{"formula": "NeHg2SbF6", "sg": "P2/m", "xc": "r2SCAN+rVV10, from the optical spectrum", "conduction-electron plasma energy [eV]": 3.01}
{"formula": "Mg2PdIn2", "sg": "P4mm", "case": "wavelength: 633, thickness: 10", "xc": "r2SCAN, from the optical spectrum", "conduction-electron plasma energy [eV]": 6.64}